Q: What does rev-vdW-DF2 + harmonic transition-state theory give for outdiffusion of atomic carbon at the silicon/titanium-terminated TiSi(210) surface (axes b < c < a, 1.0 C atoms/nm², from its most stable site 2.15 to 4.3 Å deep to that up to 2.15 Å deep) (remark: not checked against measurements)?
A: The log10 of the rate constant in s⁻¹ (200 °C) is -2.3, the log10 of the rate constant in s⁻¹ (300 °C) is 0.4 and the log10 of the rate constant in s⁻¹ (400 °C) is 2.3.

Task: estimate the BEEF-vdW + harmonic transition-state theory on rescaled rev-vdW-DF2 geometries and vibrations result for phosphorus diffusion from below toward the Rh(100) surface (P at 1.7 atoms/nm², initial state the most stable site 2.15–4.3 Å beneath the surface, final state the most stable surface site) (remark: not checked against measurements; a host atom moved far off its site; the saddle leads to a state with a displaced host atom).
Answer: log10 of the rate constant in s⁻¹ (200 °C) 8.1, log10 of the rate constant in s⁻¹ (300 °C) 8.9 and log10 of the rate constant in s⁻¹ (400 °C) 9.5

Task: estimate the BEEF-vdW + harmonic transition-state theory on rescaled rev-vdW-DF2 geometries and vibrations result for outward diffusion of F at the stepped Mo(321) surface (the most weakly bound atom of an adsorbed layer of 10.8 F atoms/nm² (6 per cell), with the others left on the surface, from its most stable site 2.15 to 4.3 Å deep to that up to 2.15 Å deep) (remark: not checked against measurements).
Answer: log10 of the rate constant in s⁻¹ (200 °C) 10.3, log10 of the rate constant in s⁻¹ (300 °C) 10.8 and log10 of the rate constant in s⁻¹ (400 °C) 11.1

Task: estimate the transition-state theory on r²SCAN+rVV10 result for the reaction Ta-O + H2S → Ta-SH + H-O of one molecule with one Ta-O bond in glassy Ta2O5 (local geometry of one site selected for a low transition state: Ta–O 1.84 Å, Ta–O–Ta 141°, 6 O nearest neighbours at the attacked Ta, 2 Ta at the leaving O) (remark: not checked against measurements; a learned potential made the glass; other bonds change too; the search is unsure in glasses with a metal; includes the molecule's move from another atom, where it may react more easily; the attacked bond doesn't fully break; a higher saddle may lie on the way; no tunnelling or back reaction).
Answer: log10 of the rate constant in s⁻¹ (once the molecule is beside the bond, 400 °C) 6.9 and log10 of the rate constant in s⁻¹ (once the molecule is beside the bond, 900 °C) 9.4

Q: What does RPBE + harmonic transition-state theory on rescaled rev-vdW-DF2 geometries and vibrations give for F diffusion into the Al/Co-terminated CoAl(110) surface (4.4 at./nm² of adsorbed F (3 per simulation cell), surface-to-subsurface migration of the weakest-bound atom between its most stable sites, final depth up to 2.15 Å, others as surface spectators) (remark: not checked against measurements)?
A: The log10 of the rate constant in s⁻¹ (200 °C) is -36.0, the log10 of the rate constant in s⁻¹ (300 °C) is -27.6 and the log10 of the rate constant in s⁻¹ (400 °C) is -21.6.

Q: What does r²SCAN+rVV10 + harmonic transition-state theory on rescaled rev-vdW-DF2 geometries and vibrations give for outward diffusion of N at the Ni/Si-terminated NiSi(010) surface (axes b < a < c, 1.7 N atoms/nm², from its most stable site up to 2.15 Å deep to that on the surface) (remark: not checked against measurements; a host atom moved far off its site; metastable, as a structure with a displaced host atom lies lower; a whole plane shifted sideways, so it may depend on the slab's size)?
A: The log10 of the rate constant in s⁻¹ (200 °C) is 11.8, the log10 of the rate constant in s⁻¹ (300 °C) is 12.0 and the log10 of the rate constant in s⁻¹ (400 °C) is 12.1.

Q: What does r²SCAN+rVV10 + harmonic transition-state theory on rescaled rev-vdW-DF2 geometries and vibrations give for nitrogen diffusion from below toward the Cu(100) surface (3 N adatoms per cell (5.1 per nm²), the least tightly bound one going from its lowest-energy absorbed state 2.15–4.3 Å deep to the lowest-energy one up to 2.15 Å deep, the rest staying on the surface) (remark: not checked against measurements)?
A: The log10 of the rate constant in s⁻¹ (200 °C) is 2.0, the log10 of the rate constant in s⁻¹ (300 °C) is 3.9 and the log10 of the rate constant in s⁻¹ (400 °C) is 5.3.

Task: estimate the BEEF-vdW + harmonic transition-state theory on rescaled rev-vdW-DF2 geometries and vibrations result for outward F migration at the mixed Ru/Si termination of CsCl-type RuSi(110) (F_sub → F_ads at 1.4 atoms nm⁻², minimum-energy sites, subsurface site taken within the first 2.15 Å) (remark: not checked against measurements; the shallow and deep sites lie at nearly one depth; a host atom moved far off its site; metastable, as a structure with a displaced host atom lies lower; rough, as the saddle is mainly a motion of other atoms; the saddle leads to a state with a displaced host atom).
Answer: log10 of the rate constant in s⁻¹ (200 °C) 12.5, log10 of the rate constant in s⁻¹ (300 °C) 12.5 and log10 of the rate constant in s⁻¹ (400 °C) 12.6